First-principles data

PBEsol run on Ti₃W₃Ru₇ in No. 160 finished: lattice parameter along the a axis = 5.015 Å, c = 26.45 Å, density = 12.13 g/cm^3, mean distance to the closest neighbouring atom = 2.573 Å, distance from tungsten to the closest atom in its first coordination shell = 2.679 Å, longest W–neighbour distance in the first coordination sphere = 3.171 Å
PBE run on Ge3C in R3m, at 4 GPa finished: lattice parameter along the a axis = 3.601 Å, c = 18.20 Å, density = 5.604 g/cm^3, mean distance to the closest neighbouring atom = 2.119 Å, distance from carbon to the closest atom in its first coordination shell = 1.991 Å, longest C–neighbour distance in the first coordination sphere = 2.157 Å
PBE+U run on Eu₂Fe₄P₃As in No. 38 finished: lattice parameter along the a axis = 5.440 Å, lattice constant b = 5.438 Å, c = 11.13 Å
PBEsol run on KCuVN₂ in No. 115, [110] axis strained uniaxially by -1% finished: lattice parameter along the a axis = 3.473 Å, c = 6.158 Å, density = 4.060 g/cm^3, mean distance to the closest neighbouring atom = 2.129 Å, distance from vanadium to the closest atom in its first coordination shell = 1.972 Å, longest V–neighbour distance in the first coordination sphere = 1.972 Å
r2SCAN run on Ba₄Ti₃O₁₀ in No. 64, pressure: 6 GPa finished: lattice parameter along the a axis = 5.596 Å, lattice constant b = 5.596 Å, c = 28.92 Å, density = 6.255 g/cm^3, mean distance to the closest neighbouring atom = 2.144 Å, distance from barium to the closest atom in its first coordination shell = 2.681 Å
LDA run on ScAlN2 in P4/mmm finished: lattice parameter along the a axis = 3.014 Å, c = 4.284 Å, density = 4.266 g/cm^3, mean distance to the closest neighbouring atom = 2.131 Å
r2SCAN run on HfSnSi₂O₈ in No. 71 finished: lattice parameter along the a axis = 5.881 Å, lattice constant b = 6.307 Å, c = 6.461 Å, density = 6.671 g/cm^3, mean distance to the closest neighbouring atom = 1.838 Å
PBEsol run on HfTaVC₂ in No. 160 finished: lattice parameter along the a axis = 3.108 Å, c = 21.95 Å, density = 11.78 g/cm^3, mean distance to the closest neighbouring atom = 2.146 Å